{"formula": "gaseous MoF4", "case": "name: molybdenum tetrafluoride", "xc": "G0W0@ωB97X-D3(BJ)//ωB97X-D3(BJ)", "remark": "not checked against measurements", "electron binding energy of occupied level 1, numbered downward from the highest with degenerate levels taken together [eV]": 10.1, "electron binding energy of occupied level 2, numbered downward from the highest with degenerate levels taken together [eV]": 15.2, "electron binding energy of occupied level 3, numbered downward from the highest with degenerate levels taken together [eV]": 15.6, "electron binding energy of occupied level 4, numbered downward from the highest with degenerate levels taken together [eV]": 15.9, "electron binding energy of occupied level 5, numbered downward from the highest with degenerate levels taken together [eV]": 16.4, "electron binding energy of occupied level 6, numbered downward from the highest with degenerate levels taken together [eV]": 16.5}
{"formula": "Si diffusion along the symmetrical [1-10] tilt boundary (Σ = 3, (112) boundary plane) in face-centred cubic Ir", "xc": "GGA-PBEsol", "remark": "the same calculation in r2SCAN missed its lab check", "excess energy of Si on a substitutional site over the most favorable Si configuration there [eV]": 0.00, "energy of the Si–vacancy complex on Ir sites above the most stable Si configuration there [eV]": 1.60, "relative energy of the Si interstitial or interstitialcy, referenced to the most stable Si state there [eV]": 0.86}
{"formula": "free-standing (0001)-cut membrane of corundum-structured Al2O3 (R-3c) comprising 7 cationic layers", "case": "indexed on a 4.8 × 4.8 × 13.0 Å cell, 2×2 cell, bare, doped with 1 In for Al per 78 Å² cell, dopants in the second cation layer", "xc": "PBEsol on r²SCAN+rVV10 geometries", "remark": "not checked against measurements", "solution energy (taking up bixbyite In2O3 and giving off corundum) [eV per In]": 1.312, "change in vacuum-level offset upon doping (face nearer the dopants minus far face) [eV]": -0.11}
{"formula": "uncovered Au(111) surface", "case": "etch step CF4(g) → CF3 (on 1 Au) + F (on 3 Au) (CF4 breaking its C-F bond), 1.16 nm² cell", "xc": "r²SCAN+rVV10", "qTS(Au) of the reacting atom (Bader) [e]": 0.12, "qTS(C) of the reacting atom (Bader) [e]": 2.10, "qTS(F) of the reacting atom (Bader) [e]": -0.65}
{"formula": "V_Si defect in the near-interface region of SiO2-on-Si0.75Ge0.25(110) with Si0.75Ge0.25 pseudomorphically strained to Si", "case": "0.8 Å into the Si0.75Ge0.25 from interface 2, at a site bonded to 1 O + 3 Si", "xc": "HISS", "remark": "one site in one model; shallow levels aren't counted; includes a wider rearrangement of the stack", "most stable defect charge state with the Fermi energy at the valence-band maximum of Si0.75Ge0.25 [e]": 0.00, "q(EF = E_CBM), Si0.75Ge0.25 [e]": -1}
{"formula": "monoclinic ZrO2, space group P21/c, with Y on 6.25% and V on 6.25% of cation sites", "case": "stress-free, one quasi-random Zr28Y2V2O64 cell", "xc": "r²SCAN+rVV10", "remark": "not checked against measurements", "relative energy with respect to the ferroelectric Pca2_1 phase [meV per formula unit]": -22.4}
{"formula": "amorphous In-Ga-Zn oxide (In:Ga:Zn = 3:1:1)", "case": "Ga atom (bonded to 4 O; 1.80 Å from the defect) at an O vacancy (charge +2; the missing O was bonded to 2 In and 1 Ga; nearest metals Ga at 1.8 Å, In at 2.0 Å, In at 2.5 Å, In at 3.4 Å and Zn at 3.5 Å)", "xc": "LAK on r²SCAN geometries", "remark": "such values missed their lab check; a learned potential made the glass; includes a lasting rearrangement of the glass", "C_Q (e²qQ/h) of ⁷¹Ga [MHz]": 17.5}
{"formula": "amorphous In-Zn oxide (In:Zn = 5:1)", "case": "O atom (neighbours Zn at 1.88 Å (which has 4 O), In at 2.02 Å (5 O), In at 2.08 Å (6 O); 3.49 Å from the defect) at an O vacancy (charge +2; the missing O was bonded to 4 In; nearest metals In at 2.3 Å, In at 2.7 Å, In at 2.7 Å, In at 2.9 Å and In at 3.5 Å), 1 eV broadening, energy scale calibrated to ZnO's measured peak", "xc": "LAK with a full core hole on r²SCAN geometries", "remark": "such values missed their lab check; a learned potential made the glass; includes a lasting rearrangement of the glass", "rising-edge energy at 0.25 Mb in the O K-edge absorption spectrum [eV]": 531.25, "absorption-weighted mean photon energy ⟨E⟩ at the O K edge from 528 to 548 eV [eV]": 538.64, "O K-edge XAS peak position (1st of 5 peaks) [eV]": 533.4, "E_peak (O K-edge XAS, 2nd of 5 peaks) [eV]": 536.2, "energy of the 3rd of 5 absorption maxima at the oxygen K edge [eV]": 537.8, "energy of the 4th of 5 peaks in the oxygen K-edge X-ray absorption spectrum [eV]": 542.6}
{"formula": "monoclinic ZrO2", "case": "Sc_Zr-Ti_Zr, charge -1", "xc": "r²SCAN", "remark": "such values missed their lab check, which had only other elements", "initial-state ΔBE(Zr 3d) vs. defect-free crystal (single atom at r = 3.1 Å from defect center) [eV]": -0.13}
{"formula": "hafnon (HfSiO4)", "case": "P_Si-Y_Hf, charge +1, spin 1/2, about Cs symmetry, nucleus: Si with 4 O at 1.59 to 1.69 Å, 1.69 Å from the atom with the most spin", "xc": "PBEsol on HSE06 geometries", "remark": "the isotropic part lacks core polarization", "²⁹Si Fermi contact term [MHz]": 15.6, "²⁹Si anisotropic HFCC A_aniso (A∥ = A_iso + 2A_aniso) [MHz]": 0.34}
{"formula": "OH on clean GaSb(110)", "case": "coverage 0.63 per nm², intact", "xc": "ωB97M-V//r²SCAN+rVV10", "remark": "the same calculation in r2SCAN+rVV10 missed its lab check", "energy of adsorption, negative when adsorption is favorable [eV]": -2.73}
{"formula": "corundum (Al2O3)", "case": "Ge_Al-Hf_Al, charge -1, spin 1/2, about C3 symmetry, nucleus: Hf with 6 O at 2.00 to 2.17 Å, part of the defect, 2.7 Å from the atom with the most spin", "xc": "HSE06", "remark": "the isotropic part lacks core polarization", "A_iso(¹⁷⁷Hf) [MHz]": 72.3, "¹⁷⁷Hf anisotropic hyperfine parameter b (A∥ = a + 2b) [MHz]": 5.30}